First-principles data

compound  symmetry  system  theory  result
NiPtAuZn intermetallic  P4/mmm  ferromagnetic  optPBE-vdW  net magnetic moment 0.10 μB per atom
MgLuNi2P2 (magnesium lutetium nickel phosphide)  P-3m1  -  OFR2  formation energy -0.91 eV per atom